Simulation summary

Mo2Ni (space group I4/mcm), (101) surface, 9.2 Å film
functional: PBEsol
density of states N(E) averaged over approximately EF ± 0.2 eV: 1.217 states/eV per atom

LiNbO3-type zinc metatitanate (space group R3c, rhombohedral), Cr substituting for Zn (CrZn), 1 out of 8
functional: PBEsol
remark: doubtful: the cell isn't fully relaxed
total magnetic moment per cell: 2.001 μB
highest spin moment of any atom: 2.265 μB

HfSi₈Ti₂Zr (space group Pm, monoclinic), Ta substituting for Ti (TaTi) (site 1 of 2), 1 out of 4
functional: rev-vdW-DF2
density of states N(E) averaged over approximately EF ± 0.4 eV: 0.338 states/eV per atom

Sc3PtZn3Si2 (space group P-62m), (10-10) surface, 22.5 Å film
functional: r2SCAN
work function φ: 3.34 eV

Ag₄Al₃Cu(110) surface (space group P2/m, monoclinic), 12.3 Å slab
functional: r2SCAN
density of states N(E) averaged over approximately EF ± 0.2 eV: 0.285 states/eV per atom

ordered Cd₀.₂₅Zn₀.₇₅S(100) surface (space group Pmn2₁, orthorhombic), 9.6 Å slab
functional: HSE06
IP: 6.73 eV

CsRb3Br4F4 (space group Amm2)
functional: r2SCAN
electron effective mass: 1.36 mₑ

Ag₂BaSe₂SiTe₂(100) surface (space group C2, monoclinic), 11.0 Å slab
functional: r2SCAN
remark: doubtful: the cells may differ in a second way, such as a distortion that only some of them made, so their differences needn't come from the stated change
IP: 5.14 eV

ordered Ga₀.₆Al₀.₄Sb(100) surface (space group C2, monoclinic), 9.7 Å slab
functional: HISS
calculated direct band gap: 1.219 eV
observed: Ga0.6Al0.4Sb (alloy, F-43m): band gap = 1.16 eV (300 K, cast ingot, p-type 8.6e17 to 2.8e18 cm-3, optical)

Ti3PtSe6 (space group R-3), neutral Pt-on-Se antisite, 30-atom cell
functional: PBEsol
remark: doubtful: the average over energy may be far from the value at the Fermi level itself, and can even change the other way
density of states N(E) averaged over approximately EF ± 0.4 eV: 0.521 states/eV per atom

Br₆Cs₂HgPt (space group I4/mmm, tetragonal)
functional: PBEsol
calculated direct band gap: 0.661 eV

Ir₂Ti(010) surface (space group Cmmm, orthorhombic), 17.7 Å slab
functional: r2SCAN
surface energy γ: 3.14 J/m^2

Mo₂Te₈VW (space group P3m1, trigonal), neutral Te vacancy (Vac_Te) (site 4 of 8), supercell size: 36 atoms
functional: PBEsol+DMFT
largest local d moment surviving at long times in the paramagnet: 0.750 μB
largest instantaneous d-electron local moment: 1.976 μB

AgCo₂Sn₄(101̄1) surface (space group R3̄m, rhombohedral), 7.1 Å slab
functional: r2SCAN
work function φ: 4.42 eV

chalcopyrite CdGeP2 (space group I-42d), Se substituting for P, 1 in 16
functional: r2SCAN
substitution energy: 0.42 eV

NaO₆RuSr₃ (space group R3̄c, rhombohedral), neutral Cu interstitial (Cuᵢ), supercell size: 44 atoms
functional: r2SCAN
remark: not the ground state
total magnetic moment per cell: 11 μB
highest spin moment of any atom: 1.665 μB

RuSn₄ (space group Ccce, orthorhombic)
functional: HSE06
calculated band-gap energy: 0.00 eV

CoCrMgS₄ (space group Imma, orthorhombic), neutral Co vacancy (VCo), 28-atom supercell, elemental reference states
functional: PBEsol
defect formation enthalpy ΔHf: 2.59 eV

K3HWOS4 (space group Pmn21), Ta substituting for W, 1 in 4
functional: r²SCAN+rVV10
total magnetic moment per cell: 1 μB
highest spin moment of any atom: 0.203 μB

AsN₂O₂Sb (space group P1, triclinic)
functional: r2SCAN
compression modulus: 32 GPa

CoPtSe4 (space group P2/m), sheet, 2 layers
functional: LDA
density of states N(E) averaged over approximately EF ± 0.2 eV: 0.712 states/eV per atom

Mn₂S₄V (space group C2/m, monoclinic)
functional: PBEsol+DMFT
largest local d moment surviving at long times in the paramagnet: 2.413 μB
largest instantaneous d-electron local moment: 2.890 μB

Cd₂Hg₂SeTe₃ (space group Pmm2, orthorhombic), Au substituting for Hg (AuHg), 1 out of 8
functional: MS0
calculated energy of the lowest unoccupied state relative to the highest occupied state: 0.000 eV

Au₃Mg₅ (space group I4/mcm, tetragonal)
functional: r2SCAN
ΔEf: -0.54 eV per atom

SnV₇(100) surface (space group I4/mmm, tetragonal), 6.4 Å slab
functional: PBEsol
work function φ: 4.68 eV

Pb₂Se₂SnTe (space group P3m1, trigonal), neutral Sn antisite on the Pb site (SnPb) (next to 3 Se and 3 Te), supercell size: 24 atoms
functional: HISS+SOC
remark: doubtful: the cells may differ in a second way, such as a distortion that only some of them made, so their differences needn't come from the stated change
calculated energy of the lowest unoccupied state relative to the highest occupied state: 0.152 eV

CoFe₅Ge₆ (space group P2/m, monoclinic), Si substituting for Ge (SiGe) (next to 2 Co and 4 Fe), 1 out of 12
functional: PBEsol+DMFT
largest local d moment surviving at long times in the paramagnet: 1.233 μB
largest instantaneous d-electron local moment: 2.013 μB

CeSbTe, (001) film, about 9 Å thick
functional: PBEsol+SOC
net spin moment: 0.18 μB/atom

CaLa2CSn (space group P2/m)
functional: r²SCAN+SOC
density of states N(E) averaged over approximately EF ± 0.4 eV: 0.281 states/eV per atom

CuMgP(101̄0) surface (space group P6̄2m, hexagonal), 10.9 Å slab
functional: HSE06
IP: 3.11 eV

MgLa2NbO6 (space group R-3)
functional: PBEsol
remark: without LO-TO splitting
maximum zone-center phonon frequency (no LO-TO splitting): 703 cm-1

Rh2CoAl (space group Fm-3m), (110) surface, 6.3 Å film
functional: PBEsol+DMFT
largest local d moment surviving at long times in the paramagnet: 1.882 μB
largest instantaneous d-electron local moment: 2.054 μB